Calculated properties

According to PBEsol+DMFT, BaCuCrAs2 (barium copper chromium arsenide) [No. 119] has a maximum long-time d-shell magnetic moment in the paramagnetic phase of 3.170 Bohr magnetons and a largest instantaneous d-electron local moment of 3.522 Bohr magnetons.

At the PBEsol+DMFT level, NbAs<sub>2</sub> (niobium diarsenide) [No. 12] (+0.5% biaxial strain in the (001) plane) shows a maximum long-time d-shell magnetic moment in the paramagnetic phase of 0.026 Bohr magnetons, a largest instantaneous d-electron local moment of 1.711 Bohr magnetons and a quasiparticle mass enhancement of 1.059.

At the PBEsol+DMFT level, gamma-Nb4N3 [I4/mmm] shows a maximum long-time d-shell magnetic moment in the paramagnetic phase of 0.072 Bohr magnetons, a largest instantaneous d-electron local moment of 1.631 Bohr magnetons and a quasiparticle mass enhancement of 1.100.

At the PBEsol+DMFT level, ordered CuS0.25Se0.25Te0.5 [P3m1] shows a maximum long-time d-shell magnetic moment in the paramagnetic phase of 0.027 Bohr magnetons, a largest instantaneous d-electron local moment of 0.473 Bohr magnetons and a quasiparticle mass enhancement of 1.015.

At the PBEsol+DMFT level, GaMn<sub>2</sub>Ti [No. 225] (+2.4% biaxial strain in the (001) plane) shows a maximum long-time d-shell magnetic moment in the paramagnetic phase of 2.159 Bohr magnetons and a largest instantaneous d-electron local moment of 2.814 Bohr magnetons.

At the PBEsol+DMFT level, Ti<sub>3</sub>N [No. 182] shows a maximum long-time d-shell magnetic moment in the paramagnetic phase of 0.090 Bohr magnetons, a largest instantaneous d-electron local moment of 1.597 Bohr magnetons and a quasiparticle mass enhancement of 1.224.

According to PBEsol+DMFT, AlCo<sub>7</sub> [No. 225] has a maximum long-time d-shell magnetic moment in the paramagnetic phase of 0.723 Bohr magnetons, a largest instantaneous d-electron local moment of 1.642 Bohr magnetons and a quasiparticle mass enhancement of 2.067.

According to PBEsol+DMFT, ThCr2Si2-type BaRh2As2 [I4/mmm] has a maximum long-time d-shell magnetic moment in the paramagnetic phase of 0.081 Bohr magnetons, a largest instantaneous d-electron local moment of 1.212 Bohr magnetons and a quasiparticle mass enhancement of 1.076.

At the PBEsol+DMFT level, ZnNiF<sub>4</sub> [No. 82] shows a maximum long-time d-shell magnetic moment in the paramagnetic phase of 1.932 Bohr magnetons and a largest instantaneous d-electron local moment of 1.950 Bohr magnetons.

At the PBEsol+DMFT level, Pt<sub>5</sub>Mn [No. 65] shows a maximum long-time d-shell magnetic moment in the paramagnetic phase of 3.982 Bohr magnetons and a largest instantaneous d-electron local moment of 4.083 Bohr magnetons.

At the PBEsol+DMFT level, AlZnPd<sub>4</sub>Zr<sub>2</sub> [No. 164] shows a maximum long-time d-shell magnetic moment in the paramagnetic phase of 0.018 Bohr magnetons, a largest instantaneous d-electron local moment of 0.767 Bohr magnetons and a quasiparticle mass enhancement of 1.006.

At the PBEsol+DMFT level, RuCo2Ni2 [R-3m] (+1.6% biaxial strain in the (0001) plane) shows a maximum long-time d-shell magnetic moment in the paramagnetic phase of 1.034 Bohr magnetons, a largest instantaneous d-electron local moment of 1.713 Bohr magnetons and a quasiparticle mass enhancement of 2.429.

According to PBEsol+DMFT, NiPdF<sub>6</sub> [No. 148] (+2.25% shear strain between [0001] and [11-20]) has a maximum long-time d-shell magnetic moment in the paramagnetic phase of 1.907 Bohr magnetons and a largest instantaneous d-electron local moment of 1.934 Bohr magnetons.

According to PBEsol+DMFT, CoAuIn [Imma] has a maximum long-time d-shell magnetic moment in the paramagnetic phase of 0.578 Bohr magnetons, a largest instantaneous d-electron local moment of 1.488 Bohr magnetons and a quasiparticle mass enhancement of 1.952.

At the PBEsol+DMFT level, VNO [P21/c] shows a maximum long-time d-shell magnetic moment in the paramagnetic phase of 0.000 Bohr magnetons and a largest instantaneous d-electron local moment of 1.511 Bohr magnetons.

According to PBEsol+DMFT, GdCuMnGe2 [I-4m2] has a maximum long-time d-shell magnetic moment in the paramagnetic phase of 2.945 Bohr magnetons and a largest instantaneous d-electron local moment of 3.223 Bohr magnetons.

At the PBEsol+DMFT level, L21 AlCo<sub>2</sub>Ta (-2.25% biaxial strain in the (001) plane, other dimensions held) shows a maximum long-time d-shell magnetic moment in the paramagnetic phase of 0.437 Bohr magnetons, a largest instantaneous d-electron local moment of 1.435 Bohr magnetons and a quasiparticle mass enhancement of 1.765.

According to PBEsol+DMFT, WV2N [C2/m] has a maximum long-time d-shell magnetic moment in the paramagnetic phase of 0.163 Bohr magnetons, a largest instantaneous d-electron local moment of 1.798 Bohr magnetons and a quasiparticle mass enhancement of 1.212.

According to PBEsol+DMFT, Ru<sub>2</sub>LaSi<sub>2</sub>N [No. 139] has a maximum long-time d-shell magnetic moment in the paramagnetic phase of 0.060 Bohr magnetons, a largest instantaneous d-electron local moment of 1.421 Bohr magnetons and a quasiparticle mass enhancement of 1.108.

According to PBEsol+DMFT, β-CoAl has a maximum long-time d-shell magnetic moment in the paramagnetic phase of 0.141 Bohr magnetons, a largest instantaneous d-electron local moment of 1.314 Bohr magnetons and a quasiparticle mass enhancement of 1.388.

According to PBEsol+DMFT, TiWTa<sub>4</sub> [No. 123] has a maximum long-time d-shell magnetic moment in the paramagnetic phase of 0.321 Bohr magnetons, a largest instantaneous d-electron local moment of 1.640 Bohr magnetons and a quasiparticle mass enhancement of 1.075.

At the PBEsol+DMFT level, LiHfRhPb [F-43m] shows a maximum long-time d-shell magnetic moment in the paramagnetic phase of 0.040 Bohr magnetons and a largest instantaneous d-electron local moment of 1.184 Bohr magnetons.

At the PBEsol+DMFT level, Ti<sub>3</sub>Si [No. 63] shows a maximum long-time d-shell magnetic moment in the paramagnetic phase of 0.256 Bohr magnetons, a largest instantaneous d-electron local moment of 1.667 Bohr magnetons and a quasiparticle mass enhancement of 1.232.

At the PBEsol+DMFT level, Cu3Ni [Pm-3m] shows a maximum long-time d-shell magnetic moment in the paramagnetic phase of 0.155 Bohr magnetons, a largest instantaneous d-electron local moment of 0.954 Bohr magnetons and a quasiparticle mass enhancement of 1.300.